Relaxed structures from a DFT study of randomly placed Ir atoms on Cu sites in CuAl2 (I4/mcm); 11.9 per 100 lattice sites, or 36% of the Cu sites

They can include metastable forms, forms that only their symmetry keeps from distorting, and reference structures, such as a clean host or a free molecule. Many lattices were held, and may come from another functional. Learned potentials proposed many of the starting structures, and made any amorphous part.

A periodic cell (140 Al, 45 Cu and 25 Ir atoms), relaxed in PBEsol with the lattice free:
210
Lattice="-12.0165 -6.0076 4.967 -5.999 12.0139 -4.9451 -3.0034 -9.054 -12.4636" pbc="T T T"
Ir -8.978 3.004 -16.005
Al -8.093 -1.007 -14.929
Al -9.95 0.997 -14.838
Cu -12.032 0.018 -13.754
Ir -9.028 -3.048 -13.686
Cu -8.985 3.045 -13.482
Al -6.961 -2.112 -12.559
Al -14.061 -5.088 -12.474
Al -11.071 -3.99 -12.502
Al -5.018 -4.017 -12.467
Al -19.025 -2.08 -12.453
Al -15.965 -0.989 -12.459
Al -9.97 -0.973 -12.459
Al -8.057 0.954 -12.455
Al -3.939 -7.037 -12.435
Al -8.097 -5.072 -12.43
Al -17.037 -3.986 -12.393
Al -12.968 -2.024 -12.411
Al -14.047 0.987 -12.387
Al -11.056 2.034 -12.359
Ir -9.053 -9.04 -11.353
Cu -5.975 -0.026 -11.445
Cu -12.015 -6.034 -11.295
Cu -18.034 -6.036 -11.175
Cu -6.029 -6.043 -11.205
Cu -15.011 -3.04 -11.19
Ir -12.011 -0.008 -11.19
Cu -8.974 -3.007 -11.145
Cu -8.984 2.98 -11.111
Al -5.055 -2.077 -10.166
Al -14.083 -7.001 -10.057
Al -9.95 -5.072 -10.061
Al -8.027 -0.949 -10.058
Al -9.909 -11.052 -10.004
Al -13.007 -9.994 -10.005
Al -6.996 -9.945 -10.006
Al -17.062 -8.101 -9.993
Al -11.033 -8.122 -10.03
Al -8.055 -7.035 -9.984
Al -15.983 -5.036 -9.976
Al -4.015 -5.048 -10.04
Al -12.954 -3.987 -10.048
Al -6.961 -4.039 -9.956
Al -17.038 -1.988 -9.963
Al -11.063 -2.026 -9.963
Al -14.052 -0.949 -9.966
Al -6.948 1.993 -10.001
Al -5.01 -8.07 -9.897
Al -18.945 -3.945 -9.937
Al -9.992 0.933 -9.934
Al -16.041 0.958 -9.884
Al -13.001 2.017 -9.89
Al -11.024 3.959 -9.882
Al -8.058 5.038 -9.819
Ir -5.957 -0.074 -8.961
Cu -11.979 -12.052 -8.873
Cu -12.001 -6.04 -8.921
Cu -15.01 -9.057 -8.775
Cu -18.036 -6.01 -8.807
Cu -14.968 -3.003 -8.755
Cu -9.028 -3.022 -8.787
Ir -8.996 -9.04 -8.738
Cu -5.977 -6.055 -8.725
Ir -18.068 -0.032 -8.657
Cu -8.985 2.958 -8.671
Cu -12.017 0.002 -8.626
Ir -15.024 2.92 -8.481
Cu -6.043 5.981 -8.45
Al -14.048 -11.067 -7.557
Al -12.951 -8.068 -7.601
Al -15.951 -6.989 -7.638
Al -14.02 -5.079 -7.558
Al -7.991 -5.045 -7.555
Al -17.06 -3.951 -7.613
Al -11.069 -4.005 -7.584
Al -6.917 -2.025 -7.584
Al -3.977 -0.996 -7.571
Al -5.023 1.959 -7.605
Al -11.005 -9.999 -7.496
Al -7.007 -8.067 -7.454
Al -9.939 -7.001 -7.51
Al -5.06 -4.021 -7.512
Al -12.989 -2.034 -7.489
Al -9.957 -0.958 -7.531
Al -7.957 0.894 -7.546
Al -4.015 -6.979 -7.368
Al -2.012 -5.081 -7.406
Al -16.052 -0.969 -7.412
Al -11.008 2.032 -7.427
Al -12.984 3.926 -7.385
Al -9.955 4.983 -7.449
Al -18.946 -1.993 -7.29
Al -14.064 0.911 -7.343
Al -17.073 1.966 -7.342
Al -6.975 3.903 -7.346
Al -8.086 6.97 -7.304
Ir -12.009 -12.036 -6.401
Ir -11.976 -6.035 -6.39
Cu -9.012 -3.007 -6.433
Ir -3.038 -3.011 -6.381
Cu -15.004 -9.012 -6.322
Cu -15.025 -3.03 -6.346
Cu -11.995 -0.006 -6.263
Ir -5.936 -0.004 -6.295
Cu -12.009 5.969 -6.289
Cu -6.058 -6.046 -6.203
Cu -9.023 2.949 -6.186
Ir -9.035 -8.996 -6.135
Cu -5.977 5.975 -6.121
Ir -17.996 0.012 -5.958
Cu -14.975 2.976 -6.035
Cu -9.028 9.021 -6.021
Al -12.963 -10.06 -5.063
Al -13.943 -7.005 -5.095
Al -15.933 -5.077 -5.097
Al -6.997 -4.015 -5.077
Al -7.992 -1.007 -5.099
Al -14.03 -12.955 -5.016
Al -10.03 -5.07 -5.021
Al -3.987 -5.006 -5.012
Al -12.967 -4.044 -5.041
Al -5.013 -2.07 -5.003
Al -11.038 -2.041 -5.041
Al -2.087 -1.054 -4.982
Al -13.995 -1.016 -4.958
Al -9.976 0.937 -4.952
Al -6.962 1.976 -5.009
Al -19.038 2.064 -4.955
Al -11.072 3.944 -4.976
Al -8.037 4.992 -4.966
Al -11.057 -8.032 -4.932
Al -8.053 -7.034 -4.877
Al -17.048 -2.07 -4.934
Al -3.977 0.943 -4.916
Al -17.011 3.935 -4.851
Al -5.053 3.928 -4.911
Al -9.961 6.934 -4.92
Al -6.94 8.054 -4.898
Al -15.974 0.934 -4.779
Al -12.977 1.986 -4.806
Al -14.045 5.005 -4.82
Cu -15.014 -9.052 -3.938
Ir -9.006 -3.042 -3.927
Ir -15.008 -3.037 -3.783
Cu -6.028 6.005 -3.76
Cu -6.001 -6.035 -3.739
Ir -11.967 -0.062 -3.701
Ir -6.058 -0.057 -3.682
Cu -8.991 2.996 -3.726
Ir -3.028 3.015 -3.674
Ir -11.988 5.996 -3.726
Cu -8.965 9.022 -3.653
Ir -11.999 -6.031 -3.648
Ir -2.982 -3.056 -3.632
Ir -15.034 2.977 -3.559
Al -7.037 -2.111 -2.556
Al -13.015 -8.046 -2.523
Al -13.986 -4.998 -2.514
Al -8.075 -5.026 -2.542
Al -10.981 -3.996 -2.507
Al -5.017 -3.991 -2.476
Al -12.983 -2.075 -2.49
Al -9.966 -1.071 -2.509
Al -4 -1.034 -2.527
Al -8.064 0.96 -2.512
Al -11.06 1.982 -2.473
Al -5.056 2.005 -2.51
Al -9.991 5.041 -2.49
Al -13.996 6.943 -2.477
Al -11.054 8.012 -2.475
Al -10.001 -7.044 -2.428
Al -0.986 -2.06 -2.436
Al -15.958 -1.042 -2.442
Al -14.037 0.922 -2.42
Al -2.097 0.957 -2.444
Al -12.945 3.963 -2.427
Al -6.987 3.973 -2.447
Al -15.971 5.061 -2.406
Al -3.972 5.057 -2.443
Al -8.04 6.965 -2.441
Al -17.044 2.049 -2.306
Cu -5.993 -0.042 -1.287
Cu -9.048 2.972 -1.275
Cu -15.033 -3.047 -1.245
Ir -8.995 -3.034 -1.182
Cu -12.059 -0.043 -1.158
Cu -12.033 -6.041 -1.144
Cu -14.975 3.005 -1.058
Cu -3.041 2.979 -1.12
Cu -11.999 6.026 -1.138
Al -6.935 -4.003 -0.053
Al -6.977 2.04 -0.055
Al -9.942 -5.066 -0.03
Al -13.047 -3.969 0.04
Al -11.049 -2.092 -0.004
Al -14.09 -0.984 0.044
Al -8.08 -0.977 -0.03
Al -3.978 0.942 0.031
Al -9.996 0.959 -0.018
Al -5.044 -2.044 0.057
Al -1.98 -0.91 0.066
Al -15.984 0.984 0.091
Al -12.965 2.015 0.072
Al -17.095 4.039 0.073
Cu -12.025 -6.005 1.154
Cu -12.014 -0.023 1.235
Cu -9.016 -3.012 1.309
Al -11.068 -3.989 2.462
Al -12.998 -2.055 2.502
Ir -12.042 -6.001 3.641

A periodic cell (140 Al, 45 Cu and 25 Ir atoms), relaxed in PBEsol with the lattice free:
210
Lattice="-3.0671 -3.0506 -12.3738 -3.0082 -15.0421 2.4091 -15.0744 3.0169 2.42" pbc="T T T"
Cu -9.084 -3 -11.191
Cu -6.112 -6.089 -11.14
Ir -3.097 -3.048 -10.991
Al -11.136 -8.121 -10.07
Al -10.046 -5.09 -10.095
Al -13.049 -4.028 -10.073
Al -5.077 -8.075 -9.96
Al -11.131 -2.102 -9.975
Al -8.119 -12.998 -9.937
Al -10.076 -11.091 -9.937
Al -7.047 -9.991 -9.917
Al -8.125 -7.006 -9.916
Al -7.065 -4.035 -9.95
Al -14.136 -0.961 -9.931
Al -7.021 -16.02 -9.837
Al -4.005 -5.1 -9.824
Al -17.197 -2.054 -9.809
Al -5.123 -2.119 -9.777
Cu -12.109 -6.062 -8.869
Cu -12.138 -12.089 -8.759
Ir -15.09 -9.113 -8.824
Ir -18.131 -6.058 -8.758
Cu -15.072 -3.07 -8.764
Ir -6.056 -12.005 -8.726
Ir -9.127 -9.021 -8.729
Cu -6.038 -6.042 -8.694
Cu -9.062 -3.093 -8.735
Cu -9.111 -15.082 -8.605
Cu -3.056 -2.973 -8.463
Al -13.053 -14.123 -7.566
Al -19.115 -8.103 -7.603
Al -16.094 -7.071 -7.607
Al -11.116 -4.045 -7.556
Al -10.012 -1 -7.556
Al -11.122 -16.061 -7.477
Al -7.013 -14.051 -7.498
Al -16.036 -13.031 -7.471
Al -10.061 -13 -7.505
Al -20.155 -11.055 -7.476
Al -8.121 -11.064 -7.527
Al -14.148 -11.043 -7.489
Al -17.113 -10.015 -7.516
Al -11.108 -10.021 -7.493
Al -13.132 -8.123 -7.522
Al -7.077 -8.084 -7.489
Al -10.025 -7.019 -7.51
Al -14.148 -5.07 -7.498
Al -8.1 -5.071 -7.486
Al -17.14 -4.016 -7.51
Al -13.052 -2.106 -7.506
Al -19.111 -14.1 -7.362
Al -5.115 -9.992 -7.439
Al -4.012 -6.995 -7.423
Al -5.094 -4.007 -7.386
Al -7.021 -2.057 -7.433
Al -16.082 -0.956 -7.382
Ir -12.096 -6.112 -6.438
Ir -15.058 -15.129 -6.348
Cu -9.026 -15.028 -6.291
Ir -18.092 -12.023 -6.259
Cu -12.058 -12.048 -6.295
Cu -18.106 -6.051 -6.263
Cu -6.076 -6.05 -6.265
Cu -9.113 -3.027 -6.287
Cu -12.089 0.018 -6.301
Cu -6.089 -12.084 -6.219
Cu -9.055 -9.067 -6.156
Ir -15.16 -8.971 -6.217
Ir -15.128 -3.032 -6.235
Cu -3.053 -3.029 -6.091
Al -17.127 -14.11 -5.152
Al -14.126 -13.046 -5.156
Al -19.104 -9.993 -5.086
Al -10.061 -5.114 -5.134
Al -13.042 -4.039 -5.138
Al -7.026 -3.988 -5.096
Al -11.12 -2.058 -5.067
Al -11.1 -14.132 -5.046
Al -20.185 -12.998 -5.032
Al -16.047 -11.066 -5.031
Al -10.048 -11.089 -5.034
Al -3.994 -11.081 -4.951
Al -13.098 -10.002 -5.032
Al -7.025 -10.032 -4.958
Al -11.136 -8.086 -5.024
Al -5.099 -8.096 -4.997
Al -14.131 -7.007 -4.991
Al -8.098 -6.991 -5.017
Al -3.994 -5.059 -4.961
Al -14.169 -0.996 -5.048
Al -8.14 -0.973 -5.018
Al -7.038 -15.989 -4.916
Al -5.045 -14.079 -4.919
Al -8.105 -13.009 -4.915
Al -17.122 -8.086 -4.87
Al -16.067 -5.058 -4.945
Al -17.132 -2.048 -4.935
Al -5.13 -2.05 -4.895
Al -16.096 0.986 -4.894
Cu -12.13 -12.087 -3.897
Cu -6.041 -6.019 -3.883
Cu -9.029 -3.05 -3.864
Ir -12.148 -0.085 -3.852
Ir -9.105 -15.067 -3.751
Cu -18.128 -12.07 -3.813
Cu -9.065 -9.037 -3.765
Ir -18.15 -6.024 -3.774
Ir -12.061 -6.02 -3.808
Ir -6.026 -12.032 -3.722
Cu -15.103 -2.987 -3.681
Cu -3.066 -3.021 -3.673
Ir -15.077 -9.116 -3.619
Cu -3.024 -9.037 -3.633
Al -11.13 -3.992 -2.676
Al -7.031 -14.107 -2.569
Al -10.055 -13.006 -2.568
Al -13.008 -8.089 -2.618
Al -7.004 -8.031 -2.558
Al -10.033 -6.983 -2.61
Al -14.121 -5.083 -2.629
Al -8.072 -5.1 -2.611
Al -7.039 -2.017 -2.564
Al -10.075 -0.958 -2.598
Al -5.063 -15.987 -2.462
Al -13.08 -14.095 -2.542
Al -16.105 -13.066 -2.541
Al -3.976 -13.027 -2.505
Al -14.114 -11.132 -2.511
Al -8.093 -11.087 -2.529
Al -11.091 -10.055 -2.526
Al -17.118 -10.027 -2.484
Al -5.11 -10.001 -2.496
Al -16.089 -7 -2.53
Al -3.998 -6.942 -2.526
Al -2.06 -5.034 -2.474
Al -17.183 -4.007 -2.504
Al -5.103 -3.958 -2.514
Al -13.036 -2.025 -2.459
Al -16.088 -0.969 -2.452
Al -0.998 -2.055 -2.397
Al -4.011 -1.004 -2.447
Al -14.132 0.954 -2.439
Cu -9.107 -3.035 -1.495
Cu -12.114 -6.06 -1.401
Ir -18.069 -12.053 -1.348
Ir -12.076 -12.064 -1.319
Cu -9.044 -9.039 -1.324
Cu -3.05 -9.019 -1.264
Ir -6.041 -5.998 -1.33
Cu -15.096 -3.062 -1.32
Cu -9.021 -15.009 -1.213
Cu -6.053 -12.072 -1.247
Cu -15.056 -8.989 -1.213
Cu -3.002 -2.984 -1.205
Ir -12.051 0.006 -1.187
Cu -6.05 -0.022 -1.243
Al -10.017 -5.06 -0.162
Al -6.988 -3.929 -0.189
Al -11.116 -14.107 -0.076
Al -14.149 -13.051 -0.15
Al -10.002 -11.107 -0.121
Al -11.082 -8.068 -0.115
Al -5.092 -8.05 -0.125
Al -8.078 -6.992 -0.135
Al -2.028 -6.937 -0.051
Al -3.988 -5.059 -0.081
Al -16.081 -5.031 -0.068
Al -13.04 -3.972 -0.14
Al -11.103 -2.05 -0.094
Al -8.091 -0.96 -0.093
Al -14.11 -0.94 -0.064
Al -8.055 -12.985 0.044
Al -16.083 -11.113 0.041
Al -3.995 -11.074 0.009
Al -13.007 -10.033 -0.029
Al -6.986 -10.012 -0.008
Al -17.134 -8.075 0.025
Al -14.162 -6.965 -0.018
Al -0.954 -3.975 -0.031
Al -5.048 -2.035 0.008
Al -10.043 0.951 -0.018
Al -5.088 -14.092 0.074
Al -2.045 -0.977 0.123
Ir -12.073 -5.997 0.985
Ir -9.025 -3.028 1.043
Cu -9.017 -9.02 1.138
Cu -3.029 -8.995 1.103
Cu -15.071 -2.969 1.069
Cu -12.029 -12.082 1.199
Ir -15.061 -9.054 1.203
Cu -6 -6.029 1.153
Ir -18.17 -12.027 1.306
Ir -5.993 -12.034 1.263
Cu -12.116 0.051 1.317
Al -11.05 -9.995 2.349
Al -12.994 -8.076 2.323
Al -10.013 -6.982 2.303
Al -11.082 -3.994 2.262
Al -6.967 -14.088 2.43
Al -16.077 -13.024 2.4
Al -9.998 -13.004 2.368
Al -14.123 -11.071 2.411
Al -8.063 -11.055 2.412
Al -17.111 -9.986 2.421
Al -16.039 -6.995 2.367
Al -14.107 -5.062 2.364
Al -13.029 -2.066 2.413
Cu -12.083 -12.006 3.514
Cu -18.034 -12.013 3.746
Cu -15.056 -9.04 3.666

A periodic cell (140 Al, 45 Cu and 25 Ir atoms), relaxed in PBEsol with the lattice free:
210
Lattice="12.0277 -6.0066 0.009 -3.0135 -9.0417 12.3043 -3.0485 -9.0752 -12.3374" pbc="T T T"
Cu -3.027 -9.088 -10.877
Al 3.933 -13.017 -9.872
Al 1.997 -11.124 -9.872
Al 6.886 -14.116 -9.791
Al -0.97 -10.064 -9.809
Cu 3.014 -15.088 -8.673
Ir -0.023 -12.089 -8.625
Cu 5.988 -12.03 -8.557
Cu 8.941 -15.056 -8.549
Cu 3.005 -9.075 -8.532
Al 6.926 -16.071 -7.389
Al -1.004 -14.141 -7.424
Al 5.041 -14.114 -7.434
Al 2.022 -13.019 -7.446
Al 8.044 -12.989 -7.363
Al -2.073 -11.151 -7.396
Al 3.947 -11.103 -7.37
Al 0.904 -10.052 -7.384
Al 6.952 -10.008 -7.357
Al -0.943 -8.076 -7.392
Cu 2.971 -15.095 -6.282
Ir 5.962 -18.125 -6.216
Cu 5.995 -12.056 -6.192
Cu -2.995 -9.063 -6.208
Cu 2.965 -9.013 -6.197
Cu -0.011 -12.07 -6.087
Cu -0.012 -6.026 -6.09
Al 5.069 -16.061 -5.069
Al 3.938 -13.013 -5.063
Al 6.923 -20.136 -4.983
Al 2.003 -17.19 -4.995
Al 8.022 -17.152 -5.017
Al 0.94 -14.125 -5.015
Al 6.94 -14.113 -5.003
Al 2.026 -11.119 -4.955
Al 8.05 -11.078 -4.976
Al 5.043 -9.998 -5.014
Al 0.908 -8.112 -4.984
Al -2.096 -7.014 -4.985
Al -0.941 -3.955 -4.965
Al -0.985 -16.051 -4.918
Al -2.068 -13.04 -4.906
Al -0.993 -10.048 -4.943
Al 3.923 -6.945 -4.86
Al 6.936 -8.078 -4.841
Cu 3.036 -15.072 -3.945
Cu 2.966 -9.071 -3.861
Cu 8.982 -15.077 -3.835
Cu 5.994 -12.059 -3.829
Cu 9.053 -9.041 -3.785
Cu -0.073 -6.053 -3.794
Cu 6.045 -18.094 -3.665
Cu -3.099 -15.117 -3.651
Cu -0.038 -12.095 -3.692
Al 3.945 -17.142 -2.608
Al 0.923 -16.019 -2.589
Al 6.964 -16.026 -2.553
Al 5.006 -14.107 -2.58
Al 2.043 -13.089 -2.583
Al 4.98 -20.126 -2.497
Al 1.985 -19.068 -2.529
Al 8.015 -13.033 -2.518
Al -2.096 -11.128 -2.516
Al 3.937 -11.074 -2.545
Al 9.957 -11.07 -2.482
Al 0.972 -10.021 -2.546
Al 6.983 -10.034 -2.505
Al -1.018 -8.102 -2.516
Al 5.054 -8.088 -2.466
Al 2.023 -6.99 -2.533
Al 0.926 -4.005 -2.472
Al -2.082 -17.175 -2.414
Al -5.13 -16.106 -2.368
Al -1.02 -14.122 -2.415
Al -3.996 -13.092 -2.426
Al 11.059 -8.021 -2.416
Al 8.039 -6.952 -2.411
Al 3.963 -5.058 -2.411
Ir 2.974 -15.17 -1.451
Ir 3.008 -9.011 -1.371
Cu 2.901 -21.099 -1.328
Cu 5.93 -18.104 -1.327
Ir 8.976 -15.106 -1.301
Cu 0.013 -12.073 -1.279
Ir 5.94 -12.058 -1.31
Ir 8.98 -9.005 -1.256
Ir 0.003 -6.069 -1.308
Cu 0.011 -18.124 -1.218
Ir -3.049 -15.132 -1.197
Cu 3.051 -2.994 -1.234
Cu 5.989 -5.99 -1.07
Al 3.927 -13.092 -0.157
Al 1.013 -14.113 -0.106
Al 6.939 -14.115 -0.133
Al 8.002 -11.081 -0.086
Al 2.031 -11.03 -0.064
Al -1.007 -10.014 -0.085
Al 0.983 -8.128 -0.062
Al -2.064 -7.037 -0.129
Al 2.058 -5.073 -0.094
Al -0.997 -4.012 -0.119
Al 6.913 -20.136 -0.008
Al -2.076 -19.068 -0.007
Al 3.915 -19.075 0.025
Al -4.049 -17.152 0.036
Al 2.009 -17.067 0.048
Al 8.018 -17.115 -0.047
Al -0.989 -16.013 0.043
Al 4.971 -16.039 -0.02
Al -2.067 -13.061 -0.039
Al 4.979 -10.01 -0.043
Al 5.059 -3.951 0.046
Al 4.995 -22.079 0.063
Al 0.933 -20.122 0.083
Al 6.975 -8.118 0.056
Al 3.933 -7.073 0.068
Al 9.921 -7.008 0.053
Al 8.05 -5.025 0.074
Al 0.928 -2.053 0.089
Cu -0.027 -12.087 1.107
Cu -0.001 -6.015 1.133
Cu 2.966 -3.026 1.147
Ir 2.976 -21.138 1.225
Ir 5.997 -18.069 1.2
Ir 2.987 -14.971 1.212
Cu 5.978 -12.067 1.185
Cu -3.014 -9.02 1.207
Ir -0.096 -18.061 1.27
Cu -3.065 -15.068 1.261
Ir 2.966 -9.105 1.343
Cu 9.049 -9.113 1.287
Cu 5.983 -6.059 1.272
Al 4.996 -20.101 2.402
Al 2.007 -19.051 2.418
Al 3.924 -17.086 2.416
Al 6.93 -16.045 2.389
Al 7.992 -12.997 2.395
Al -2.015 -11.117 2.386
Al -0.959 -8.051 2.383
Al 2.065 -7.009 2.445
Al 8.054 -7.016 2.424
Al -2.106 -17.114 2.515
Al 0.958 -16.026 2.454
Al -1.002 -14.087 2.526
Al 4.993 -14.09 2.532
Al 2.012 -13.052 2.548
Al -4.024 -12.979 2.497
Al 3.947 -11.106 2.53
Al 10.008 -11.125 2.453
Al 0.932 -10.048 2.463
Al 6.947 -10.017 2.469
Al 5.029 -8.093 2.468
Al 11.063 -8.058 2.547
Al 3.968 -5.032 2.468
Al 0.991 -3.975 2.481
Al -5.099 -16.032 2.564
Cu 8.998 -15.065 3.502
Cu 9.014 -9.034 3.615
Ir 0.025 -6.04 3.584
Ir -3.056 -15.049 3.718
Ir -0.023 -12.043 3.694
Ir 6.011 -12.041 3.713
Cu 5.942 -18.072 3.763
Ir 2.976 -15.13 3.829
Cu 3.003 -9.017 3.822
Al 8.027 -17.084 4.887
Al -1.01 -16.007 4.934
Al 6.965 -14.085 4.877
Al -2.057 -13.008 4.917
Al 3.974 -13.038 4.938
Al 8.042 -11.111 4.94
Al -0.931 -10.007 4.887
Al 6.969 -8.094 4.883
Al -1.98 -6.968 4.902
Al 4.015 -6.991 4.914
Al -0.943 -4.017 4.932
Al 6.962 -20.107 4.953
Al 2.015 -17.114 4.981
Al 5.018 -16.015 4.968
Al 0.939 -14.087 4.957
Al 1.991 -11.116 4.977
Al 5.056 -10.05 4.981
Al 0.94 -8.018 4.951
Ir -3.007 -9.033 5.946
Cu 2.997 -9.07 6.108
Cu 5.974 -18.043 6.151
Cu 2.965 -15.027 6.263
Cu 0.007 -12.069 6.275
Cu 5.942 -12.092 6.283
Ir 0.053 -6.002 6.262
Al 7.044 -15.97 7.337
Al -1.003 -8.089 7.303
Al -1.011 -14.074 7.424
Al 8.097 -13.049 7.374
Al 3.915 -11.068 7.444
Al -2.075 -11.023 7.351
Al 0.962 -9.985 7.432
Al 7.018 -9.993 7.405
Al 5.03 -14.153 7.501
Al 2.04 -13.009 7.515
Cu 6.047 -12.053 8.637
Ir -2.97 -9.03 8.631
Ir 2.994 -8.983 8.626
Ir 2.97 -15.096 8.711
Cu -0.081 -12.036 8.665
Al 2.031 -11.046 9.817
Al 7.013 -14.107 9.868
Al 3.924 -13.036 9.872
Al -1.026 -9.995 9.937
Ir 8.952 -15.058 11.295
